U$_{2}$As (space group No. 11) | DFT-r2SCAN | energy of formation: -0.7 eV per atom